amorphous SiO2 with 4.1 OH per nm², band of the Si-O stretch of OH bonded to Si (mixed with the Si-O stretch of O bonded to Hf and Si; the higher in wavenumber of 2 such; one mode per cell) at the reacting site after the step O-H* + O-HfCl3* → (O)2HfCl2* + HCl (earlier: HfCl4 binds at O-H and loses Cl as HCl), 1.5 nm² cell
functional: rev-vdW-DF2
remark: such values missed their lab check in r2SCAN+rVV10; one small patch, and a learned potential made the glass; the product may have lower forms
harmonic vibrational frequency: 1001 cm⁻¹